NaH in Fm-3m / PBEsol / ε$_∞$ (isotropic average) 3.251 / static refractive index n(0) averaged over directions 1.803 / double refraction (n$_e$ − n$_o$) 0.000; vs experiment: refractive index 1.47 (B1, at 589 nm)
tetragonal YSc$_2$InN$_4$ in I-4m2, (001) biaxial strain, ε$_∥$ = +1.5%, ε$_⊥$ = 0 / r2SCAN (remark: doubtful) / ε$_∞$ (isotropic average) 8.998 / static refractive index n(0) averaged over directions 3.000